First-principles data

Within HSE06 on r2SCAN geometries, a Ga atom (bonded to 4 O; 3.93 Å from the defect) at an O vacancy (charge +2; the missing O was bonded to 2 Ga and 1 Zn; nearest metals Ga at 1.9 Å, Zn at 2.1 Å, Ga at 2.6 Å, Ga at 3.4 Å and Ga at 3.4 Å) in amorphous In-Ga-Zn-O (In:Ga:Zn = 1:4:1) (remark: such values missed their lab check; a learned potential made the glass; includes a lasting rearrangement of the glass) is found to have a quadrupole coupling C_Q of ⁷¹Ga of 18.6 MHz.
A Ga atom (bonded to 4 O; 2.95 Å from the defect) at interstitial H (charge -1; as H on metal; nearest metals Ga at 1.6 Å, Ga at 1.7 Å, Ga at 2.8 Å, Ga at 3.0 Å and Ga at 3.1 Å) in amorphous Ga-Zn mixed oxide with a molar Ga-to-Zn ratio of 5:1 was studied in HSE06 on r2SCAN geometries (remark: such values missed their lab check; a learned potential made the glass; usually not the lowest form at this charge; the sign means little, as η is near 1), where its quadrupole coupling C_Q of ⁷¹Ga equals -10.6 MHz.
Within LAK on r2SCAN geometries, a Ga atom (with a share of the trapped electrons; neighbours O at 1.85, 1.90 and 1.91 Å; nearest metal Ga at 2.38 Å; 1.56 Å from the defect) at an O vacancy holding one H (charge -1; as H on metal; the missing O was bonded to 2 In and 2 Ga; nearest metals Ga at 1.6 Å, Ga at 1.7 Å, In at 2.5 Å, In at 2.9 Å and In at 3.5 Å) in amorphous In-Ga-Zn oxide (In:Ga:Zn = 3:2:1) (remark: such values missed their lab check; a learned potential made the glass; metals trap two of the electrons, and in HSE06 such forms are almost never as stable as charge +1; includes a lasting rearrangement of the glass) is found to have a quadrupole coupling C_Q of ⁷¹Ga of 21.7 MHz and a field-gradient asymmetry η of 0.62.
Within LAK on r2SCAN geometries, a Ga atom (neighbours O at 1.91, 1.91, 1.95, 1.96, 1.98 and 2.29 Å; nearest metal Ga at 2.88 Å; 2.48 Å from the defect) at interstitial H (charge +1; as a hydroxyl; nearest metals Ga at 2.4 Å, Ga at 2.5 Å, Ga at 2.5 Å, Ga at 2.6 Å and Ga at 3.0 Å) in non-crystalline Ga2O3 (remark: such values missed their lab check; a learned potential made the glass) is found to have a quadrupole coupling C_Q of ⁷¹Ga of 11.6 MHz and a field-gradient asymmetry η of 0.68.
A Ga atom (with a share of the trapped electrons; neighbours O at 1.88, 1.89 and 2.01 Å; nearest metal In at 2.80 Å; 1.45 Å from the defect) at an O vacancy (charge 0; the missing O was bonded to 2 In, 1 Ga and 1 Zn; nearest metals Ga at 1.4 Å, In at 2.0 Å, In at 2.2 Å, Zn at 2.6 Å and Ga at 3.2 Å) in amorphous In-Ga-Zn-O (In:Ga:Zn = 3:1:1) was studied in HSE06 on r2SCAN geometries (remark: such values missed their lab check; a learned potential made the glass; it may ionize in a larger cell), where its quadrupole coupling C_Q of ⁷¹Ga equals 22.6 MHz and its field-gradient asymmetry η equals 0.80.
Within LAK on r2SCAN geometries, a Ga atom (bonded to 5 O at 1.87 to 2.10 Å) in amorphous In-Ga mixed oxide with a molar In-to-Ga ratio of 1:2 (quenched structure 7, no defects) (remark: such values missed their lab check; a learned potential made the glass) is found to have a quadrupole coupling C_Q of ⁷¹Ga of -21.3 MHz.
A Ga atom (bonded to 5 O; 3.78 Å from the defect) at an O vacancy (charge 0; the missing O was bonded to 1 In and 2 Ga; nearest metals In at 1.4 Å, Ga at 1.5 Å, Ga at 2.5 Å, In at 3.4 Å and Ga at 3.6 Å) in amorphous In-Ga mixed oxide with a molar In-to-Ga ratio of 1:5 was studied in HSE06 on r2SCAN geometries (remark: such values missed their lab check; a learned potential made the glass; the sign means little, as η is near 1), where its quadrupole coupling C_Q of ⁷¹Ga equals -5.9 MHz.
A Ga atom (bonded to 4 O at 1.80 to 1.91 Å) in amorphous Ga-Zn mixed oxide with a molar Ga-to-Zn ratio of 1:1 (quenched structure 8, no defects) was studied in r2SCAN with semicore states (remark: such values missed their lab check; a learned potential made the glass), where its quadrupole coupling C_Q of ⁷¹Ga equals 19.6 MHz.
A Ga atom (bonded to 5 O; to 6 O without the defect; 3.30 Å from the defect) at interstitial H (charge +1; as a hydroxyl; nearest metals Ga at 2.3 Å, Ga at 2.5 Å, In at 2.7 Å, In at 2.8 Å and Ga at 3.3 Å) in amorphous In-Ga mixed oxide with a molar In-to-Ga ratio of 1:1 was studied in HSE06 on r2SCAN geometries (remark: such values missed their lab check; a learned potential made the glass; includes a lasting rearrangement of the glass; the sign means little, as η is near 1), where its quadrupole coupling C_Q of ⁷¹Ga equals -21.1 MHz.
Within LAK on r2SCAN geometries, a Ga atom (bonded to 5 O; 3.76 Å from the defect) at an O vacancy holding one H (charge -1; as H on metal; the missing O was bonded to 1 In, 2 Ga and 1 Zn; nearest metals Zn at 1.6 Å, Ga at 2.0 Å, Ga at 2.1 Å, In at 2.5 Å and Ga at 2.9 Å) in amorphous In-Ga-Zn-O (In:Ga:Zn = 2:3:1) (remark: such values missed their lab check; a learned potential made the glass; it may ionize in a larger cell; metals trap two of the electrons, and in HSE06 such forms are almost never as stable as charge +1) is found to have a quadrupole coupling C_Q of ⁷¹Ga of -23.2 MHz.
A Ga atom (bonded to 4 O; to 5 O without the defect; 2.37 Å from the defect) at an O vacancy (charge +2; the missing O was bonded to 3 Ga; nearest metals Ga at 2.3 Å, Ga at 2.4 Å, Ga at 2.7 Å, Zn at 2.9 Å and Ga at 3.1 Å) in amorphous Ga-Zn mixed oxide with a molar Ga-to-Zn ratio of 2:1 was studied in r²SCAN (remark: such values missed their lab check; a learned potential made the glass; includes a lasting rearrangement of the glass), where its quadrupole coupling C_Q of ⁷¹Ga equals 13.5 MHz and its field-gradient asymmetry η equals 0.89.
A Ga atom (bonded to 4 O at 1.81 to 1.89 Å) (the lower in coupling of 2 such) in amorphous In-Ga-Zn-O (In:Ga:Zn = 5:1:3) (quenched structure 5, no defects) was studied in r2SCAN with semicore states (remark: such values missed their lab check; a learned potential made the glass), where its quadrupole coupling C_Q of ⁷¹Ga equals -14.4 MHz.
A Ga atom (bonded to 4 O; 2.44 Å from the defect) at interstitial H (charge +1; as a hydroxyl; nearest metals Ga at 2.3 Å, Zn at 2.4 Å, Ga at 2.4 Å, Ga at 2.6 Å and Zn at 2.7 Å) in amorphous Ga-Zn mixed oxide with a molar Ga-to-Zn ratio of 1:2 was studied in r²SCAN (remark: such values missed their lab check; a learned potential made the glass; the sign means little, as η is near 1), where its quadrupole coupling C_Q of ⁷¹Ga equals 12.5 MHz and its field-gradient asymmetry η equals 0.94.
A Ga atom (bonded to 4 O at 1.85 to 1.91 Å) in amorphous In-Ga mixed oxide with a molar In-to-Ga ratio of 2:1 (quenched structure 5, no defects) was studied in r2SCAN with semicore states (remark: such values missed their lab check; a learned potential made the glass), where its quadrupole coupling C_Q of ⁷¹Ga equals -18.5 MHz.
Within HSE06 on r2SCAN geometries, a Ga atom (bonded to 4 O; 3.61 Å from the defect) at an O vacancy (charge +2; the missing O was bonded to 1 In, 1 Ga and 1 Zn; nearest metals In at 2.2 Å, Ga at 2.3 Å, Zn at 2.4 Å, Zn at 3.2 Å and Zn at 3.3 Å) in amorphous In-Ga-Zn-O (In:Ga:Zn = 1:1:2) (remark: such values missed their lab check; a learned potential made the glass) is found to have a quadrupole coupling C_Q of ⁷¹Ga of -23.1 MHz.
Within HSE06 on r2SCAN geometries, a Ga atom (bonded to 4 O; 3.32 Å from the defect) at an O vacancy with one H 3.7 Å away (charge -1; as H on metal; the missing O was bonded to 1 In, 1 Ga and 1 Zn; the metals nearest to the vacant site are In at 2.2 Å, In at 2.6 Å, Ga at 3.3 Å, Zn at 3.6 Å and Ga at 3.8 Å) in amorphous In-Ga-Zn-O (In:Ga:Zn = 2:1:1) (remark: such values missed their lab check; a learned potential made the glass; it may ionize in a larger cell; metals trap two of the electrons, and in HSE06 such forms are almost never as stable as charge +1; includes a lasting rearrangement of the glass) is found to have a quadrupole coupling C_Q of ⁷¹Ga of -20.5 MHz.
Within HSE06 on r2SCAN geometries, a Ga atom (with a share of the trapped electrons; neighbours O at 1.86, 1.90 and 1.93 Å; nearest metal Ga at 2.39 Å; 2.55 Å from the defect) at interstitial H (charge -1; as a hydroxyl; nearest metals Ga at 2.3 Å, Ga at 2.5 Å, Ga at 2.6 Å, Zn at 2.6 Å and In at 2.6 Å) in amorphous In-Ga-Zn oxide (In:Ga:Zn = 2:1:2) (remark: such values missed their lab check; a learned potential made the glass; metals trap two of the electrons, and in HSE06 such forms are almost never as stable as charge +1; includes a lasting rearrangement of the glass) is found to have a quadrupole coupling C_Q of ⁷¹Ga of 22.5 MHz and a field-gradient asymmetry η of 0.81.
Within r²SCAN, a Ga atom (neighbours O at 1.91, 1.94, 2.01 and 2.11 Å; H at 1.60 Å; nearest metal Ga at 3.11 Å; 1.6 Å from the defect) at interstitial H (charge -1; as H on metal; nearest metals Ga at 1.6 Å, Ga at 2.9 Å, In at 2.9 Å, In at 3.0 Å and Ga at 3.2 Å) in amorphous In-Ga oxide (In:Ga = 3:1) (remark: such values missed their lab check; a learned potential made the glass; usually not the lowest form at this charge) is found to have a quadrupole coupling C_Q of ⁷¹Ga of 17.2 MHz and a field-gradient asymmetry η of 0.26.
A Ga atom (bonded to 5 O; 3.59 Å from the defect) at interstitial H (charge +1; as a hydroxyl; nearest metals In at 2.6 Å, In at 2.6 Å, In at 2.6 Å, Zn at 2.7 Å and Zn at 3.0 Å) in non-crystalline InGaZnO4 formed by cooling at 3 kelvin per picosecond was studied in LAK on r2SCAN geometries (remark: such values missed their lab check; a learned potential made the glass), where its quadrupole coupling C_Q of ⁷¹Ga equals -17.6 MHz.
Within LAK on r2SCAN geometries, a Ga atom (bonded to 4 O; to 5 O without the defect; 2.30 Å from the defect) at an O vacancy (charge 0; the missing O was bonded to 2 Ga and 2 Zn; nearest metals Zn at 1.5 Å, Ga at 1.5 Å, Zn at 2.3 Å, Ga at 2.3 Å and Ga at 3.5 Å) in amorphous In-Ga-Zn-O (In:Ga:Zn = 1:3:2) (remark: such values missed their lab check; a learned potential made the glass) is found to have a quadrupole coupling C_Q of ⁷¹Ga of 21.4 MHz.
A Ga atom (bonded to 5 O; 3.90 Å from the defect) at an O vacancy (charge +2; the missing O was bonded to 1 In and 3 Ga; nearest metals In at 2.0 Å, Ga at 2.3 Å, Ga at 2.3 Å, Ga at 2.6 Å and Ga at 3.4 Å) in amorphous In-Ga-Zn-O (In:Ga:Zn = 1:2:1) was studied in HSE06 on r2SCAN geometries (remark: such values missed their lab check; a learned potential made the glass; includes a lasting rearrangement of the glass), where its quadrupole coupling C_Q of ⁷¹Ga equals 12.9 MHz.